Simulation summary

- monoclinic SrBiO₃(010): r2SCAN surface energy σ 0.71 J/m2
- CoCuZnGa(111) (space group F4̄3m, No. 216): r2SCAN surface energy σ 1.56 J/m2
- LiSrBiMoO6 (space group R3), (10-11) surface: r2SCAN (remark: perhaps lowered by a distortion) surface energy σ 0.47 J/m2
- Hf₅Sb₃(112̄2) (space group P6₃/mcm, No. 193): r2SCAN surface energy σ 1.15 J/m2
- Sr6BeTh6F30 (space group R-3), (10-10) surface: r²SCAN+rVV10 surface energy σ 0.82 J/m2
- cubic perovskite SrTaO₃(210) (space group Pm3̄m, No. 221): r2SCAN surface energy σ 1.17 J/m2
- PtMo₂N₃(0001) (space group P6̄m2, No. 187): r2SCAN surface energy σ 2.66 J/m2
- Ti₅Ga₂(102̄) (space group P2₁/m, No. 11): PBEsol surface energy σ 2.10 J/m2
- Zr₆ON₂(103) (space group Pnnm, No. 58): r2SCAN surface energy σ 2.02 J/m2
- Sr₂CoTaO₆(110) (space group Cm, No. 8): r2SCAN surface energy σ 0.99 J/m2
- Sr3HfO5 (space group P4/mbm), (210) surface: r²SCAN+rVV10 surface energy σ 1.20 J/m2
- LiPtAl2 (space group Fm-3m), (331) surface: r2SCAN surface energy σ 1.30 J/m2
- Li₂MgSiTe₄(101) (space group I4̄, No. 82): r²SCAN+rVV10 (remark: may be polar) surface energy σ 0.47 J/m2
- TaZnGa₂(111) (space group Cmmm, No. 65): PBEsol surface energy σ 1.55 J/m2
- NaBiTeSe (space group R3m), (11-20) surface: r²SCAN+rVV10 surface energy σ 0.57 J/m2
- Al₃SbTe₆(303̄1) (space group P3̄1c, No. 163): r²SCAN+rVV10 surface energy σ 0.27 J/m2
- GdCr₇N₁₆(0001) (space group P6̄m2, No. 187): r2SCAN surface energy σ 1.24 J/m2
- Zr₂VRe₃(202̄5) (space group R3̄m, No. 166): r2SCAN surface energy σ 3.02 J/m2
- Hf₂WSi₂(211) (space group P4/mbm, No. 127): r2SCAN surface energy σ 2.30 J/m2
- Cu3In5Sb2S6 (space group I-43m), (110) surface: r2SCAN (remark: may be polar) surface energy σ 0.46 J/m2
- BaGeN₂(010) (space group Cmce, No. 64): r2SCAN surface energy σ 0.58 J/m2
- InGa3S6 (space group Pc), (10-1) surface: r²SCAN+rVV10 surface energy σ 0.61 J/m2
- double perovskite Ca₂MgTeO₆(111̄): r2SCAN surface energy σ 1.51 J/m2
- Cu5Si (space group P-62m), (0001) surface: r2SCAN surface energy σ 1.41 J/m2